T′-CuLa2O4 in I4/mmm, point defect Nb_La, site fraction 1/10 | DFT-PBEsol | density of states within about 0.4 eV of the Fermi level 0.090 states/eV per atom
ordered Cr3Sn0.25Si0.75 in Fm-3 | DFT-PBEsol | density of states within about 0.4 eV of the Fermi level 0.701 states/eV per atom | shear modulus (Hill average) 144.9 GPa | Young's modulus (Hill average) 364.2 GPa | highest zone-centre vibration of the computed cell 423.4 cm⁻¹ | energy of mixing from Cr3Si and Cr3Sn in the Pm-3n structure 10.02 meV/atom | Poisson's ratio (Hill average) 0.256
AgLaMg2 in F-43m, point defect Sr_La, site fraction 1/8 | DFT (r2SCAN) | density of states within about 0.4 eV of the Fermi level 0.606 states/eV per atom
Sc4IrCu2In in C2/m | r2SCAN+SOC | density of states within about 0.4 eV of the Fermi level 0.578 states/eV per atom